Calculated properties

GGA-PBEsol gives ordered In0.4Al0.6P0.4As0.6 in R3m (-1.5% biaxial strain in the (11-20) plane) an electron effective mass of 0.37 m₀.